DFT results

slab model of the monoclinic Hf$_{0.5}$Zr$_{0.5}$O$_{2}$ (111) surface (P21/c, free-standing, 2 cation layers), alternating Hf/Zr atomic layers, clean surfaces by r2SCAN+rVV10 (remark: not checked against measurements) -> surface energy per unit area (mean of both faces) 1.60 J m-2, energy measured from that of the bulk P21/c monoclinic structure 1221.2 meV per cation, absolute difference in E$_{vac}$ between the top and bottom surfaces 0.02 eV